Computed values

| Formula | Space group | Theory | Remark | ΔE_mix vs. R-3m La2Pd and R-3m La2Co [meV per atom] |
|---|---|---|---|---|
| La4CoPd intermetallic | P2/m | r2SCAN | doubtful: it includes the strain energy of another functional's geometry | -21.76 |